Computed values

Compound  Space group  System  Functional  Phonon frequency below which 50% of the heat is carried [cm^-1]  Phonon frequency below which 90% of the heat is carried [cm^-1]
CsHoCoSe3  Cmcm  at a temperature of 600 K  r²SCAN+rVV10  40  102